First-principles data

r²SCAN+SOC run on Be2GeSiP4 (space group I-4), electrons (remark: The undoped crystal's own electrons and holes change the coefficient by 10 μV/K or more up to 10¹⁸ per cm³ at 900 K, and the second set's often at heavier doping and lower temperature too. Those values hang on the gap, and on giving electrons and holes the same relaxation time. r2SCAN usually makes a gap too narrow. HSE06 gives these bands a gap of 1.55 eV) finished: (PF/τ)_max (300 K, abs(S) ≥ 100 μV/K) = 2.3 ×10¹⁰ W/(m K² s), (PF/τ)_max (600 K, abs(S) ≥ 100 μV/K) = 7.3 ×10¹⁰ W/(m K² s)
r²SCAN+SOC run on monoclinic YSe2 (yttrium diselenide) (space group P21/c), electrons as charge carriers (remark: The undoped crystal's own electrons and holes change the coefficient by 10 μV/K or more up to 10¹⁸ per cm³ at 300 K, up to 10¹⁹ at 600 K and up to 10²⁰ at 900 K, and the second set's often at heavier doping and lower temperature too. Those values, of which some even have their sign reversed, hang on the gap, and on giving electrons and holes the same relaxation time. r2SCAN usually makes a gap too narrow. HSE06 gives these bands a gap of 0.54 eV) finished: (PF/τ)_max (300 K, abs(S) ≥ 100 μV/K) = 2.9 ×10¹⁰ W/(m K² s), (PF/τ)_max (600 K, abs(S) ≥ 100 μV/K) = 6.9 ×10¹⁰ W/(m K² s), (PF/τ)_max (900 K, abs(S) ≥ 100 μV/K) = 31 ×10¹⁰ W/(m K² s)
r²SCAN+SOC run on Y6UO12 (space group R-3), electrons (remark: The electrons are so heavy that they may hop rather than move in bands, which the calculation assumes) finished: (PF/τ)_max (300 K) = 0.42 ×10¹⁰ W/(m K² s), (PF/τ)_max (600 K) = 0.22 ×10¹⁰ W/(m K² s), (PF/τ)_max (900 K) = 0.15 ×10¹⁰ W/(m K² s)
r²SCAN+SOC run on BaTl2 (space group P63/mmc), electrons (remark: The undoped crystal's own electrons and holes change the coefficient by 10 μV/K or more up to 10²⁰ per cm³ at 300 K, up to 10²¹ at 600 K and up to 10²¹ at 900 K, and the second set's often at heavier doping and lower temperature too. Those values hang on the overlap, and on giving electrons and holes the same relaxation time. r2SCAN can close a real gap. HSE06 gives these bands no gap) finished: (PF/τ)_max (300 K) = 23 ×10¹⁰ W/(m K² s), (PF/τ)_max (600 K) = 46 ×10¹⁰ W/(m K² s), (PF/τ)_max (900 K) = 54 ×10¹⁰ W/(m K² s)
r²SCAN+SOC run on orthorhombic ordered Sr0.5Ca0.5SnO3 (space group Pmn21), electrons as charge carriers finished: (PF/τ)_max (300 K) = 2.6 ×10¹⁰ W/(m K² s), (PF/τ)_max (600 K) = 7.3 ×10¹⁰ W/(m K² s), (PF/τ)_max (900 K) = 13 ×10¹⁰ W/(m K² s)
r²SCAN+SOC run on orthorhombic AlPS4 (aluminium thiophosphate) (space group I222), hole transport finished: (PF/τ)_max (300 K) = 11 ×10¹⁰ W/(m K² s), (PF/τ)_max (600 K) = 24 ×10¹⁰ W/(m K² s), (PF/τ)_max (900 K) = 30 ×10¹⁰ W/(m K² s)
r²SCAN+SOC run on cubic ordered GaAs0.25P0.75 (space group P-43m), hole transport finished: (PF/τ)_max (300 K) = 12 ×10¹⁰ W/(m K² s), (PF/τ)_max (600 K) = 39 ×10¹⁰ W/(m K² s), (PF/τ)_max (900 K) = 74 ×10¹⁰ W/(m K² s)
r²SCAN+SOC run on monoclinic Ba2V2O7 (barium divanadate) (space group C2/m), electrons as charge carriers finished: (PF/τ)_max (300 K) = 14 ×10¹⁰ W/(m K² s), (PF/τ)_max (600 K) = 17 ×10¹⁰ W/(m K² s), (PF/τ)_max (900 K) = 15 ×10¹⁰ W/(m K² s)
r²SCAN+SOC run on aragonite-type lanthanum orthoborate, hole transport finished: (PF/τ)_max (300 K) = 21 ×10¹⁰ W/(m K² s), (PF/τ)_max (600 K) = 32 ×10¹⁰ W/(m K² s), (PF/τ)_max (900 K) = 39 ×10¹⁰ W/(m K² s)
r²SCAN+SOC run on tetragonal trilead tetraoxide, electrons as charge carriers finished: (PF/τ)_max (300 K) = 2.5 ×10¹⁰ W/(m K² s), (PF/τ)_max (600 K) = 6.7 ×10¹⁰ W/(m K² s), (PF/τ)_max (900 K) = 12 ×10¹⁰ W/(m K² s)
r²SCAN+SOC run on orthorhombic ZnBeSe2 (space group Pna21), hole transport finished: (PF/τ)_max (300 K, abs(S) ≥ 100 μV/K) = 5.5 ×10¹⁰ W/(m K² s)
r²SCAN+SOC run on monoclinic SnBS3 (space group P21/c), electrons as charge carriers finished: (PF/τ)_max (300 K, abs(S) ≥ 100 μV/K) = 10 ×10¹⁰ W/(m K² s)
r²SCAN+SOC run on rhombohedral SrBiO3 (space group R3), electrons as charge carriers finished: (PF/τ)_max (300 K) = 13 ×10¹⁰ W/(m K² s), (PF/τ)_max (600 K) = 12 ×10¹⁰ W/(m K² s), (PF/τ)_max (900 K) = 9.7 ×10¹⁰ W/(m K² s)
r²SCAN+SOC run on tetragonal RuAl2 (space group I4/mmm), electrons as charge carriers (remark: The undoped crystal's own electrons and holes change the coefficient by 10 μV/K or more up to 10²⁰ per cm³ at 300 K, up to 10²¹ at 600 K and up to 10²¹ at 900 K, and the second set's often at heavier doping and lower temperature too. Those values, of which some even have their sign reversed, hang on the overlap, and on giving electrons and holes the same relaxation time. HSE06 gives these bands a gap of 0.45 eV) finished: (PF/τ)_max (300 K) = 29 ×10¹⁰ W/(m K² s), (PF/τ)_max (600 K) = 68 ×10¹⁰ W/(m K² s), (PF/τ)_max (900 K) = 67 ×10¹⁰ W/(m K² s)
r²SCAN+SOC run on Cu4TiTe4 (space group I-42m), electrons (remark: The undoped crystal's own electrons and holes change the coefficient by 10 μV/K or more up to 10¹⁹ per cm³ at 900 K, and the second set's often at heavier doping and lower temperature too. Those values hang on the gap, and on giving electrons and holes the same relaxation time. r2SCAN usually makes a gap too narrow. HSE06 gives these bands a gap of 1.47 eV) finished: (PF/τ)_max (300 K) = 10 ×10¹⁰ W/(m K² s), (PF/τ)_max (600 K) = 23 ×10¹⁰ W/(m K² s), (PF/τ)_max (900 K) = 35 ×10¹⁰ W/(m K² s)
r²SCAN+SOC run on monoclinic Bi2O2(SO4) (space group C2/c), electrons as charge carriers finished: (PF/τ)_max (300 K) = 4.5 ×10¹⁰ W/(m K² s), (PF/τ)_max (600 K) = 14 ×10¹⁰ W/(m K² s), (PF/τ)_max (900 K) = 23 ×10¹⁰ W/(m K² s)
HSE06+SOC run on monoclinic BiAsSe3 (space group P21/m), hole transport finished: (PF/τ)_max (300 K) = 10 ×10¹⁰ W/(m K² s), (PF/τ)_max (600 K) = 25 ×10¹⁰ W/(m K² s), (PF/τ)_max (900 K) = 37 ×10¹⁰ W/(m K² s)
HSE06+SOC run on arsenopyrite-type RuSbTe (space group P21/c), electrons as charge carriers finished: (PF/τ)_max (300 K) = 19 ×10¹⁰ W/(m K² s), (PF/τ)_max (600 K) = 42 ×10¹⁰ W/(m K² s), (PF/τ)_max (900 K) = 58 ×10¹⁰ W/(m K² s)
HSE06+SOC run on orthorhombic Pb2O3 (dilead trioxide) (space group Cmcm), hole transport finished: (PF/τ)_max (300 K) = 20 ×10¹⁰ W/(m K² s), (PF/τ)_max (600 K) = 43 ×10¹⁰ W/(m K² s), (PF/τ)_max (900 K) = 57 ×10¹⁰ W/(m K² s)
HSE06+SOC run on zinc aluminate spinel, hole transport finished: (PF/τ)_max (300 K) = 33 ×10¹⁰ W/(m K² s), (PF/τ)_max (600 K) = 69 ×10¹⁰ W/(m K² s), (PF/τ)_max (900 K) = 88 ×10¹⁰ W/(m K² s)
HSE06+SOC run on Cu2HgSiSe4 (space group I-42m), electrons finished: (PF/τ)_max (300 K, abs(S) ≥ 100 μV/K) = 1.3 ×10¹⁰ W/(m K² s), (PF/τ)_max (600 K, abs(S) ≥ 100 μV/K) = 3.7 ×10¹⁰ W/(m K² s)
HSE06+SOC run on orthorhombic Ca2MgAsP (space group Cmc21), electrons as charge carriers finished: (PF/τ)_max (300 K, abs(S) ≥ 100 μV/K) = 4.2 ×10¹⁰ W/(m K² s), (PF/τ)_max (600 K, abs(S) ≥ 100 μV/K) = 14 ×10¹⁰ W/(m K² s)
r²SCAN+SOC run on monoclinic BeSnAsP (space group Cc), hole transport (remark: The undoped crystal's own electrons and holes change the coefficient by 10 μV/K or more up to 10¹⁸ per cm³ at 900 K, and the second set's often at heavier doping and lower temperature too. Those values hang on the gap, and on giving electrons and holes the same relaxation time. r2SCAN usually makes a gap too narrow. HSE06 gives these bands a gap of 1.34 eV) finished: (PF/τ)_max (300 K, abs(S) ≥ 100 μV/K) = 6.2 ×10¹⁰ W/(m K² s), (PF/τ)_max (600 K, abs(S) ≥ 100 μV/K) = 25 ×10¹⁰ W/(m K² s)
HSE06+SOC run on catangasite (calcium tantalum gallium silicate), electrons as charge carriers finished: (PF/τ)_max (300 K) = 4.8 ×10¹⁰ W/(m K² s), (PF/τ)_max (600 K) = 13 ×10¹⁰ W/(m K² s), (PF/τ)_max (900 K) = 18 ×10¹⁰ W/(m K² s)
r²SCAN+SOC run on InPO4·H2O (space group P-1), holes (remark: The holes are so heavy that they may hop rather than move in bands, which the calculation assumes) finished: (PF/τ)_max (300 K) = 10 ×10¹⁰ W/(m K² s), (PF/τ)_max (600 K) = 11 ×10¹⁰ W/(m K² s), (PF/τ)_max (900 K) = 11 ×10¹⁰ W/(m K² s)
r²SCAN+SOC run on tetragonal YVO4 (yttrium vanadate) (space group I41/amd), electrons as charge carriers finished: (PF/τ)_max (300 K) = 4.5 ×10¹⁰ W/(m K² s), (PF/τ)_max (600 K) = 12 ×10¹⁰ W/(m K² s), (PF/τ)_max (900 K) = 20 ×10¹⁰ W/(m K² s)
HSE06+SOC run on reedmergnerite (NaSi3BO8), hole transport (remark: The holes are so heavy that they may hop rather than move in bands, which the calculation assumes) finished: (PF/τ)_max (300 K) = 3.0 ×10¹⁰ W/(m K² s), (PF/τ)_max (600 K) = 3.6 ×10¹⁰ W/(m K² s), (PF/τ)_max (900 K) = 4.7 ×10¹⁰ W/(m K² s)
HSE06+SOC run on cubic MoZn7 (space group Fm-3m), hole transport finished: (PF/τ)_max (300 K) = 0.14 ×10¹⁰ W/(m K² s), (PF/τ)_max (600 K) = 0.51 ×10¹⁰ W/(m K² s), (PF/τ)_max (900 K) = 0.89 ×10¹⁰ W/(m K² s)
r²SCAN+SOC run on orthorhombic BaLaCuSeS2 (space group Cmcm), electrons as charge carriers finished: (PF/τ)_max (300 K) = 4.1 ×10¹⁰ W/(m K² s), (PF/τ)_max (600 K) = 11 ×10¹⁰ W/(m K² s), (PF/τ)_max (900 K) = 19 ×10¹⁰ W/(m K² s)
r²SCAN+SOC run on monoclinic K2TiS3 (space group C2/c), hole transport finished: (PF/τ)_max (300 K) = 14 ×10¹⁰ W/(m K² s), (PF/τ)_max (600 K) = 31 ×10¹⁰ W/(m K² s), (PF/τ)_max (900 K) = 45 ×10¹⁰ W/(m K² s)
r²SCAN+SOC run on Cu6TaNbS8 (space group P-4m2), electrons finished: (PF/τ)_max (300 K) = 12 ×10¹⁰ W/(m K² s), (PF/τ)_max (600 K) = 24 ×10¹⁰ W/(m K² s), (PF/τ)_max (900 K) = 27 ×10¹⁰ W/(m K² s)
HSE06+SOC run on orthorhombic dibarium silicate (space group Pnma), hole transport finished: (PF/τ)_max (300 K) = 19 ×10¹⁰ W/(m K² s), (PF/τ)_max (600 K) = 26 ×10¹⁰ W/(m K² s), (PF/τ)_max (900 K) = 26 ×10¹⁰ W/(m K² s)